DFT results

| compound | system | functional | remark | position of the 5th of 5 absorption peaks at the O K edge [eV] |
|---|---|---|---|---|
| amorphous indium-zinc oxide (1:3 In:Zn) | O atom (neighbours Zn at 1.86 Å (which has 3 O), Zn at 1.95 Å (4 O), Zn at 2.02 Å (4 O), Zn at 2.12 Å (5 O); 2.69 Å from the defect) at an O vacancy (charge +2; the missing O was bonded to 1 In and 3 Zn; nearest metals Zn at 2.2 Å, Zn at 2.4 Å, Zn at 2.4 Å, In at 2.6 Å and Zn at 3.1 Å), smeared by 1 eV, energy axis anchored to the peak position measured for ZnO | r²SCAN with half a core hole | such values missed their lab check; a learned potential made the glass | 546.2 |